Compound & Case & Method & Remark & Ga(film)–Al(electrode) contacts per unit interface area [per nm²] & Length of the shortest contact between gallium in the film and aluminum in the electrode [Å] & Mean separation of film Ga and electrode Al atoms in contact across the interface [Å] & Sc(film)–Al(electrode) contacts per unit interface area [per nm²] & Length of the shortest contact between scandium in the film and aluminum in the electrode [Å] & Mean separation of film Sc and electrode Al atoms in contact across the interface [Å] \\
\hline
short-circuited MIM structure (insulator: wurtzite Ga$_{0.67}$Sc$_{0.33}$N(0001), electrodes: CoAl(110)) & 8 cation planes thick, ordered alloy with zigzag chains of the rarer cation, CsCl-type CoAl strained to fit the film, abrupt single-domain model, at the interface that the polarization points toward & r2SCAN+rVV10 & not checked against measurements; the electrode is strained by up to 6.6% & 4.7 & 2.87 & 2.88 & 9.4 & 3.06 & 3.21 \\